| crystal | functional | longest C-C bond length within the adsorbate [Å] |
|---|---|---|
| cyclo-CH2CH2CH2CH2CH2CH2CH2CH2 adsorbed on Pt(111) | rev-vdW-DF2 | 1.54 |